Simulation summary

With r2SCAN with semicore states, we obtain for a Zn atom (bonded to 4 O at 1.93 to 2.08 Å) in amorphous In-Ga-Zn-O (In:Ga:Zn = 1:3:6) (pristine structure from quench run 4) (remark: such values missed their lab check; a learned potential made the glass) a nuclear quadrupole coupling constant C_Q of ⁶⁷Zn of 19.3 MHz.

Calculations on an O atom (bonded to 1 Ga and 2 Zn; 3.43 Å from the defect) at an O vacancy (charge 0; the missing O was bonded to 2 In and 1 Zn; nearest metals In at 1.8 Å, Zn at 2.1 Å, In at 2.5 Å, Ga at 3.1 Å and Ga at 3.6 Å) in underdense amorphous InGaZnO<sub>4</sub> of density 5.24 g/cm³ with LAK on r2SCAN geometries (remark: such values missed their lab check; a learned potential made the glass) yield a ¹⁷O quadrupole coupling constant (C_Q) of 4.41 MHz.